formula & space group & functional & energy of mixing from CuHg2GaTe3S and CuHg2GaSe3S in the Cm structure [meV/atom] \\
\hline
triclinic GaHg$_{2}$CuTe$_{2}$SeS & P1, no. 1 & r2SCAN+SOC & 1.771 \\